Simulation summary

crystal & system & method & remark & result \\
\hline
elementary step cyclo[CH2CH2CH2CH2CH2]* → cyclo[CH2CH2CH2CH2CH]* + H* on the N/Ti-terminated TiN(100) surface & - & optB88-vdW//rev-vdW-DF2 & not checked against measurements & reaction energy with each species adsorbed separately 0.91 eV \\
amorphous SiO2 with 4.1 OH/nm² & reaction OH* + HexSH → C6H13S* + H2O (HexSH = hexanethiol), in-plane cell area 1.45 nm² & r²SCAN+rVV10 & not checked against measurements; one patch of a glass that a learned potential made; the slab has a lower form & E(adsorbed products) − E(separated reactants) -0.04 eV; overall reaction energy, separated reactants to separated products 0.34 eV; reaction energy from the separated reactants to the separated products, with the surface annealed 0.23 eV; E_des of the gaseous product 0.38 eV \\
surface reaction hfac(ads) → CF3C(O)CC(CF3)O(ads) + H(ads) on Rh(211) & hfac: hexafluoroacetylacetonate & r²SCAN+rVV10//rev-vdW-DF2 & not checked against measurements; the slab's lower magnetic state isn't used & reaction energy with each species adsorbed separately 0.21 eV \\
Si0.5Ge0.5(100)(2×1) with one F per dimer atom & etch step (*Si)2GeF2 + F(g) → (*Si)GeF3 + *Si• (F• breaking the Ge-Si back bond, from the Ge side; once the site has reacted with 1 F2), Ge site, starting bonds (Å): F 1.72, F 1.77, Si 2.39, Si 2.40, cell 1.22 nm² & RPBE//r²SCAN+rVV10 & not checked against measurements; one random arrangement of the alloy; the path was followed in a higher electronic state & energy of reaction, separated reactants to product -2.83 eV \\
otherwise H-covered 2×1 Si(001) under an in-plane strain of +1.5% & reaction Cl* + H* → HCl(g) (recombinative desorption) at neighbouring atoms of two dimers in one row (Si-Cl and Si-H), in-plane supercell area 2.44 nm² & RPBE//r²SCAN+rVV10 & not checked against measurements & reaction energy to the separated products 2.73 eV; energy of reaction to the adsorbed products (desorption not included) 2.83 eV; desorption energy of the gas-phase product -0.10 eV \\
the reaction MoH* + H* → Mo* + H2* on Si-terminated tetragonal MoSi2(112) & - & RPBE//rev-vdW-DF2 & this method puts whole depositions too far uphill & reaction energy with each species adsorbed separately 0.80 eV \\
COH* → OH* + C* on Ni(111) & - & rev-vdW-DF2 & not checked against measurements & reaction energy with each species adsorbed separately 0.39 eV \\
CCCHCO* → CHCO* + C2* on Mo(110) & - & optB88-vdW//rev-vdW-DF2 & not checked against measurements & reaction energy with each species adsorbed separately -0.63 eV \\